Computed values

We ran GGA-PBEsol on Co segregated at the Σ7 (21-30)[0001] symmetric tilt grain boundary in hcp Ru (Γ = 1/0.61 atoms/nm²) (remark: the same calculation in r2SCAN missed its lab check) and found that its segregation energy from a substitutional site in bulk Ru (negative if bound) (most stable site) is -0.46 eV.
When Ti segregant at the N-terminated Ru(0001)/TiN(111) coincidence interface (one solute atom per 1.01 nm², with TiN strained 0.3% and 0.3% to fit a 16:13 surface-cell match at 13.9° rotation) is calculated with GGA-PBEsol (remark: not checked against measurements; an idealized interface, with no sites tried inside the TiN), the segregation energy from a substitutional site in bulk Ru (negative if bound) (most stable site) is -2.30 eV.